First-principles data

an O vacancy near the interface of orthorhombic Hf0.5Zr0.5O2(100) on amorphous Al2O3 (0.1 Å into the amorphous Al2O3 from interface 2, at a site bonded to 2 Al + 1 Hf + 1 Zr) was studied in HISS (remark: one site in one model; shallow levels aren't counted; a lower structure may be missing; a broken-symmetry spin state), where its stable charge with the Fermi level at the VBM of orthorhombic Hf0.5Zr0.5O2 equals 2 e and its stable charge with the Fermi level at the CBM of orthorhombic Hf0.5Zr0.5O2 equals -2 e.